monoclinic ZrO2(-111) hydroxylated to 4.5 bridged OH groups/nm², C atom (bonded to 2 O and C) of intact adsorbed tBuCOOH, adsorption density 0.75 nm⁻² by r²SCAN+rVV10 (remark: at best metastable, as a reacted form is lower) -> minimum bond distance r_min(C–O) 1.23 Å, length of the longest carbon–oxygen bond 1.30 Å, d_C-C 1.52 Å, height z (z = 0 at the top heavy atom of the adsorbate-free surface) 1.7 Å
monoclinic InGaZnO4 [P2/m, No. 10], Ga–Li complex (Ga_Zn–Li_Zn), Ga and Zn ordered in rows, charge +1, spin 1/2, about C1 symmetry, nucleus: Zn with 4 O at 1.96 to 2.04 Å, 2.04 Å from the atom with the most spin by r²SCAN on HSE06 geometries (remark: the isotropic part lacks core polarization) -> isotropic part of the zinc-67 hyperfine coupling -14.7 MHz, b(⁶⁷Zn) (hyperfine convention A∥ = a + 2b) -1.18 MHz
bare β-Ga2O3(010), ligand transfer O* + NbCl5 → O-NbCl4* + Cl*, which hands Cl to a top Ga atom (originally bonded to 3 O), 1.37 nm² cell by rev-vdW-DF2//r²SCAN+rVV10 (remark: not checked against measurements; a barrierless path may exist; a higher saddle may lie on the way; the surface is metastable, as it has a lower form) -> ΔE‡ relative to the adsorbed state 0.01 eV, transition state energy with respect to the separated reactants -3.06 eV
MeOH adsorbed on bare GaP(110), coverage 0.80 per nm², intact by rev-vdW-DF2//r²SCAN+rVV10 (remark: the same calculation in r2SCAN+rVV10 missed its lab check) -> energy of adsorption, negative when adsorption is favorable -0.97 eV
polar orthorhombic (Pca21) HfO2 with Al on 12.5% of the cation sites and W on 6.25% of the cation sites, zero stress, single Hf26Al4W2O64 SQS, single domain, axis 1 ∥ long axis, axis 3 ∥ P (fluorite reference) by GGA-PBEsol (remark: not checked against measurements) -> stiffness coefficient C11 232 GPa, stiffness coefficient C22 336 GPa, stiffness coefficient C33 354 GPa, stiffness coefficient C23 108 GPa, stiffness coefficient C13 56 GPa, stiffness coefficient C12 83 GPa
4H-carborundum, Mn substituting for C, polytype 4H, k site, q = +1, 2 unpaired e⁻, off-site Mn_i-V_C-like configuration, carrier scattering excluded, N_def = 1E20/cm³, directional avg. by PBEsol (partly with r²SCAN force constants) + T-matrix and Boltzmann transport (remark: the same calculation in r2SCAN missed its lab check on dopants that give free carriers; the defect's scattering is probably a little low; leaves out scattering by the defect's spin or reorientation; from a small supercell, whose images affect the defect strongly) -> lattice thermal conductivity reduction at 300 K 67 %, added lattice thermal resistivity Δ(1/κ_L) at 300 K 4.7 m K/kW
decomposition of SiH3Cl* to SiH2Cl* + H* over silicon-terminated tetragonal MoSi2(112) with preadsorbed fluorine (16.9 atoms/nm²), cell cross-section 1.24 nm^2 by harmonic transition-state theory on r²SCAN+rVV10//rev-vdW-DF2 (remark: the same calculation in rev-vdW-DF2 missed its lab check on clean surfaces' barriers; the layer has a lower arrangement that the search missed; the surface itself rearranges; the layer rearranges into a higher form than its reference, and a lower one may exist; may include a further rebuilding of the surface) -> log10 of the reactive uptake coefficient at 300 °C, excluding site blocking by the layer -15.3
B4 ZnO, Ag–Al complex (Ag_Zn–Al_Zn), charge +1, spin 1/2, about C1 symmetry, nucleus: Zn with 4 O at 1.96 to 1.99 Å, 3.36 Å from the atom with the most spin by HSE (remark: the isotropic part lacks core polarization) -> isotropic part of the zinc-67 hyperfine coupling -6.45 MHz, b(⁶⁷Zn) (hyperfine convention A∥ = a + 2b) 0.77 MHz
amorphous oxide with a metal composition of In:Ga:Zn = 2:1:3, O atom (bonded to 1 In, 1 Ga and 2 Zn; 2.56 Å from the defect) at an O vacancy holding one H (charge -1; as H on metal; the missing O was bonded to 2 In and 1 Ga; nearest metals Ga at 2.0 Å, In at 2.4 Å, In at 2.4 Å, Zn at 3.1 Å and Ga at 3.1 Å) by r²SCAN (remark: not checked against measurements; a learned potential made the glass; it may ionize in a larger cell; metals trap two of the electrons, and in HSE06 such forms are almost never as stable as charge +1; includes a lasting rearrangement of the glass; without the cell's charged background, about 0.2 eV higher per unit of positive charge; with the core hole its sign may differ) -> O 1s BE shift (initial state only) vs. mean O BE of the defect-free film 0.24 eV, initial-state oxygen 1s core-electron binding energy minus that of the same atom without the defect 0.13 eV
amorphous GaZnO_x (Ga/Zn = 1/5), O atom (neighbours Zn at 1.91 Å (which has 4 O), Zn at 1.99 Å (4 O), Zn at 2.02 Å (4 O), Zn at 2.49 Å (5 O)), quenched, defect-free, sample ID 7 by r²SCAN (remark: not checked against measurements; a learned potential made the glass) -> O 1s BE shift (initial state only) vs. mean O BE of the defect-free film -0.08 eV
the aqueous cleavage of the Si-N bond of Si(CH3)(OH)2-NHSiH3 (a cluster model of SiCN) by HF with HCl, 3 further explicit waters, etchant at 1 mol/L, its parts already together, associative path by PBE0-D3(BJ)/SMD//B3LYP-D4 (remark: this method missed its lab check) -> reactant-complex free energy at 25 °C, referenced to the free reactants -3.9 kJ/mol, Gibbs energy of activation for TS1 measured from the separated reactants (Si-F formation and H transfer, 25 °C) 27.9 kJ/mol, ΔG(separated reactants → intermediate adduct) at 25 °C -7.6 kJ/mol, ΔG_PC relative to isolated reactants (T = 25 °C) -76.8 kJ/mol
gas-phase ion-pair formation e⁻ + MoCp(OMe) → Mo(OMe)⁺ + Cp⁻ + e⁻ by CCSD(T)//ωB97X-D3(BJ) (remark: not checked against measurements) -> E_th (thermochemical, 0 K) 9.67 eV
amorphous In-Ga oxide (In:Ga = 2:1), Ga atom (neighbours O at 1.82, 1.85 and 1.86 Å; H at 1.63 Å; nearest metal Ga at 3.10 Å; 1.63 Å from the defect) at an O vacancy holding two H (charge 0; as two H on metals; the missing O was bonded to 2 In and 2 Ga; nearest metals Ga at 2.0 Å, Ga at 2.0 Å, In at 2.6 Å, In at 2.6 Å and Ga at 3.5 Å) by r²SCAN ΔSCF (remark: not checked against measurements; a learned potential made the glass) -> ΔBE(Ga 2p) relative to the Ga mean in the defect-free film 0.39 eV
SiO2 on the polar faces of 4H-SiC, added F atom (bonded to 1 Si at 1.75 Å; 0.6 Å into the amorphous SiO2 from the interface at the Si face (0001) of 4H-SiC) at an O vacancy with added F (charge -1; 0.8 Å into the amorphous SiO2 from the interface at the Si face (0001) of 4H-SiC) in a stack by HSE06 ΔSCF (remark: atoms' shifts narrowly missed their lab check; one small model of the interface; the passivant doesn't stay bonded at the defect) -> F 1s BE (vs. 4H-SiC VBM, calibrated to one measured line) 682.23 eV
reaction Rh(CH2CHCHCH2)(Cp)* → Rh(CH2CHCCH2)(Cp)* + H* on Rh(111) precovered with 5.7 NH per nm², cell cross-section 1.57 nm^2 by optB88-vdW//rev-vdW-DF2 (remark: the same calculation in rev-vdW-DF2 missed its lab check on clean surfaces' barriers; an adsorbate's ring lies on the surface, and has nearly left its metal; an adsorbed state may be short-lived) -> forward activation barrier from the adsorbed reactant 1.38 eV
clean Pd(111), C atom (bonded to 3 H and C) of intact adsorbed acetic acid, adsorption density 0.95 nm⁻² by r²SCAN+rVV10 -> r(C-H) 1.09 Å, d_C-C 1.49 Å, height z (z = 0 at the top heavy atom of the adsorbate-free surface) 4.6 Å